r2SCAN+rVV10 gives Rb3SiTe4 (Cmcm) a V/N of 42 Å³ per atom. r2SCAN+rVV10 predicts that CsVTe₂ (C2/m, no. 12) has an E_f of -0.8 eV per atom. DFT-HSE06 gives TiVF₆ (Fm-3m, no. 225) an E_f of -3.5 eV per atom. DFT-PBE gives BaLa2CoO5 (I4/mcm) a maximum local moment m_max of 2.22 μ_B, a spontaneous magnetization of 0.25 T and an energy by which FM order is favored over the best competing order of 2 meV per magnetic atom. DFT-PBE predicts that Fe₂Ir₂Al (I4/mmm, no. 139) has a net magnetic moment μ of 1.4 μB/atom. DFT-r2SCAN predicts that NaLiOs₂O₆ (Pc, no. 7) has a maximum local moment m_max of 1.04 μ_B and a spontaneous magnetization of 0.00 T. DFT-HSE06 gives Ir2P2SeS (P21) a computed minimum direct band gap of 2.90 eV. DFT-HSE06 gives Bi2O2(SeO3) (Cmc21) a computed bandgap energy of 4.1 eV.